Simulation summary

Q: What does r2SCAN+rVV10 give for a free-standing (101) film of 8 cation layers cut from polar orthorhombic (Pca21) ZrO2 (polar axis c, with 4 H2O taken up on each face per 37 Å² cell) (remark: not checked against measurements; it may have no barrier to the lower form; only metastable)?
A: The ⟨d(M–OH)⟩ for μ_3-OH on the P+ face is 2.29 Å, the mean atoms-in-molecules (AIM) charge of OH shared by 3 cations on the positively poled face is -0.70 e, the mean Bader charge of H2O bound to no cations (at the polarization's positive face) is -0.02 e, the average M–H2O bond length for H2O attached to 1 metal center at the P+ surface is 2.31 Å and the average net Bader charge of 1-fold cation-coordinated H2O at the positive polar surface is -0.02 e.

Task: estimate the r2SCAN+rVV10 result for a freestanding Hf0.5Zr0.5O2 membrane with (-101) faces and 8 cation layers, derived from the monoclinic P21/c polymorph (hafnium and zirconium occupying alternate planes, 3 HCl added to each face of the 35 Å² cell) (remark: not checked against measurements).
Answer: mean d(M–OH) for surface OH bonded to 3 cations 2.29 Å, ⟨q_Bader⟩ of μ_3-OH at the surface -0.71 e, average M–H2O bond length for surface H2O coordinated to 1 cation 2.19 Å and average net charge from Bader analysis of surface H2O coordinated to 1 metal center -0.01 e